Simulation summary

a Bi<sub>2</sub>Sb(105) slab (space group I4/mmm) was studied in r²SCAN+rVV10, where its work function equals 4.13 eV.
K<sub>2</sub>HgZn<sub>2</sub>GeTe<sub>6</sub> (space group C2/c) was studied in DFT-r2SCAN, where its energy of formation equals -0.60 eV per atom.
Within DFT-r2SCAN, LiY<sub>2</sub>MgZrN<sub>4</sub> (space group R3m) is found to have a calculated band gap of 0.00 eV.
Within DFT-PBEsol, a Zr<sub>3</sub>RuC(111) slab (space group P4/mmm) is found to have a surface energy of 1.98 J/m².
Within DFT-HSE06, alpha-bismuth telluride is found to have a least vertical distance from the electrons' band to the next, near its edge, in HSE06, up to 5 eV of 0.72 eV.
Within DFT-HSE06, GeClF (space group Pnma) is found to have a calculated least direct gap of 4.61 eV.
CoNi<sub>2</sub>CuSi<sub>4</sub> (space group R-3m) (spin-orbit: if heavy) was studied in DFT-r2SCAN, where its logarithmic mean energy of the phonons that couple in r2SCAN, with any correction for spin-orbit coupling equals 21.9 meV and its product of λ and the phonons' mean square energy in r2SCAN, with any correction for spin-orbit coupling equals 265 meV².
a TaZn<sub>2</sub>(100) slab (space group Fd-3m) was studied in r²SCAN+rVV10, where its work function equals 4.28 eV.
Within Boltzmann equation in PET-MAD, on a structure that the potential relaxed and DFT didn't, with Ag's mass set to 30, MgAgP (space group F-43m) (temperature: 300, mass of: Ag, mass: 30.0) is found to have a mean lattice thermal conductivity at 300 K by the Boltzmann equation in a learned potential, with one element's mass changed of 5.30 W/(m K), a lattice thermal conductivity in its best direction at 300 K by the Boltzmann equation in a learned potential, with one element's mass changed of 5.30 W/(m K), a lattice thermal conductivity in its worst direction at 300 K by the Boltzmann equation in a learned potential, with one element's mass changed of 5.30 W/(m K), a ratio of the best direction's lattice thermal conductivity to the worst's at 300 K by the Boltzmann equation in a learned potential, with one element's mass changed of 1.00, a mean lattice thermal conductivity with one isotope of each element at 300 K by the Boltzmann equation in a learned potential, with one element's mass changed of 5.32 W/(m K) and a mean width of the phonons, as a share of their frequency, at 300 K by the Boltzmann equation in a learned potential, with one element's mass changed of 3.57 %.
KLuO<sub>2</sub> (space group R-3m) was studied in DFT-HSE06, where its electronic permittivity equals 3.24, its lowest optical vibration at Γ equals 101 cm⁻¹ and its highest vibration at Γ, with the longitudinal shift equals 527 cm⁻¹.
Within DFT-r2SCAN, a NiCuAl<sub>4</sub>(001) slab (space group P4/mmm) (without spin polarization) is found to have a work function of 4.04 eV.
ordered Mg<sub>0.8</sub>Zn<sub>0.2</sub>Ti<sub>3</sub>N<sub>4</sub> (space group P4/m) was studied in DFT-r2SCAN, where its calculated band gap equals 0.00 eV.
MgZn<sub>2</sub>BeO<sub>4</sub> (space group I-42m) was studied in r²SCAN, for one domain at 0 K, where its size of the longitudinal piezoelectric coefficient d along c equals 0.0 pC/N.
Cs<sub>4</sub>RbInPb<sub>8</sub> (space group R-3m) (temperature: 300) was studied in Boltzmann equation in r²SCAN+rVV10, where its mean width of the phonons, as a share of their frequency, at 300 K by the Boltzmann equation in r2SCAN equals 9.26 %.
LaBi<sub>3</sub>Ge<sub>3</sub>Se<sub>9</sub>S<sub>3</sub> (space group R3c) was studied in DFT-r2SCAN, where its volume equals 29.7 Å³ per atom.
Within DFT-r2SCAN, Fe<sub>5</sub>OsBe<sub>4</sub>Si<sub>6</sub> (space group P4/mmm) is found to have a volume of 10.1 Å³ per atom.